In(110) (I4/mmm)/Ta4N5(001) (I4/m) | r²SCAN+rVV10 | ideal work of separation (W_sep) 1.15 J m⁻² | shortest interatomic distance across the interface 3.02 Å | contact potential Vc 1.39 eV